First-principles data

formula & symmetry & system & theory & deformation potential constant E$_1$ for electrons [eV] \\
\hline
Cd$_2$ZnTe$_2$Se & Cmc2$_1$, #36 & - & strained cells' levels (r2SCAN, without spin-orbit coupling) & 5.7 \\
Cu$_2$BeGeS$_4$ & I-4, #82 & temperature: 600, bands: hse06, carriers: electrons, doping: 19 & strained cells' levels (r2SCAN, without spin-orbit coupling) & 4.8 \\
PbBiVO$_5$ & P-1, #2 & - & strained cells' levels (r2SCAN, without spin-orbit coupling) & 1.6 \\
CdGeO$_3$ & C2/c, #15 & - & strained cells' levels (r2SCAN, without spin-orbit coupling) & 4.2 \\
ZnInGaO$_4$ & R3m, #160 & - & strained cells' levels (r2SCAN, without spin-orbit coupling) & 5.9 \\
Ba2ZnAs2 & Ibam & - & strained cells' levels (r2SCAN, without spin-orbit coupling) & 2.3 \\
AgHg$_2$AlTe$_4$ & I-42m, #121 & temperature: 300, bands: hse06, carriers: electrons, doping: 19 & strained cells' levels (r2SCAN, without spin-orbit coupling) & 5.5 \\
chalcopyrite BeGeP$_2$ & - & - & strained cells' levels (r2SCAN, without spin-orbit coupling) & 1.8 \\
ZnBeTe2 & I-42d & temperature: 900, bands: hse06, carriers: electrons, doping: 19 & strained cells' levels (r2SCAN, without spin-orbit coupling) & 2.9 \\
Mg$_2$ZnAs$_2$ & P3m1, #156 & - & strained cells' levels (r2SCAN, without spin-orbit coupling) & 2.2 \\
CsNaGa2H8 & R-3 & - & strained cells' levels (r2SCAN, without spin-orbit coupling) & 1.1 \\
CdZn$_2$Se$_3$ & Cc, #9 & - & strained cells' levels (r2SCAN, without spin-orbit coupling) & 5.5 \\
MgHg2Se3 & Imm2 & - & strained cells' levels (r2SCAN, without spin-orbit coupling) & 3.7 \\
Li$_2$Tl$_2$GeTe$_4$ & Fmm2, #42 & - & strained cells' levels (r2SCAN, without spin-orbit coupling) & 0.8 \\
2H-SnS$_2$ & P-3m1, #164 & - & strained cells' levels (r2SCAN, without spin-orbit coupling) & 2.4 \\
SrGeSe$_2$ & P2$_1$/c, #14 & temperature: 600, bands: hse06, carriers: electrons, doping: 19 & strained cells' levels (r2SCAN, without spin-orbit coupling) & 2.5 \\
Cu2ZrSe2S & C2/m & - & strained cells' levels (r2SCAN, without spin-orbit coupling) & 1.4 \\
InGeSe$_3$ & R-3, #148 & temperature: 600, bands: hse06, carriers: electrons, doping: 19 & strained cells' levels (r2SCAN, without spin-orbit coupling) & 4.6 \\
chalcopyrite CuGaSe$_2$ & - & temperature: 300, bands: hse06, carriers: electrons, doping: 19 & strained cells' levels (r2SCAN, without spin-orbit coupling) & 6.5 \\
ordered ZnTe$_{0.5}$Se$_{0.5}$ & I-42d, #122 & - & strained cells' levels (r2SCAN, without spin-orbit coupling) & 6.7 \\
ordered GaAs$_{0.875}$P$_{0.125}$ & F-43m, #216 & - & strained cells' levels (r2SCAN, without spin-orbit coupling) & 8.9 \\
HgGaAlSe$_4$ & I-4, #82 & - & strained cells' levels (r2SCAN, without spin-orbit coupling) & 4.2 \\
ordered AgIn$_{0.5}$Al$_{0.5}$Se$_2$ & I-4, #82 & - & strained cells' levels (r2SCAN, without spin-orbit coupling) & 4.4 \\
LiCuIn$_2$Se$_4$ & I-4, #82 & - & strained cells' levels (r2SCAN, without spin-orbit coupling) & 3.5 \\
CdAlBiTe & R3m, #160 & - & strained cells' levels (r2SCAN, without spin-orbit coupling) & 6.2 \\
CuVO4 & Imma & - & strained cells' levels (r2SCAN, without spin-orbit coupling) & 3.7 \\
chalcopyrite CuGaS$_2$ & I-42d, #122 & - & strained cells' levels (r2SCAN, without spin-orbit coupling) & 7.3 \\
ordered Mg$_{0.75}$Cd$_{0.25}$Te & P-4m2, #115 & temperature: 600, bands: hse06, carriers: electrons, doping: 19 & strained cells' levels (r2SCAN, without spin-orbit coupling) & 3.7 \\
Cu$_2$MgSiSe$_2$S$_2$ & Pmn2$_1$, #31 & temperature: 600, bands: hse06, carriers: electrons, doping: 19 & strained cells' levels (r2SCAN, without spin-orbit coupling) & 5.8 \\
BeZnSi2P4 & I-4 & - & strained cells' levels (r2SCAN, without spin-orbit coupling) & 2.3 \\
half-Heusler TiPdSn & - & - & strained cells' levels (r2SCAN, without spin-orbit coupling) & 0.9 \\
diaspore-type ScO(OH) & - & - & strained cells' levels (r2SCAN, without spin-orbit coupling) & 1.4 \\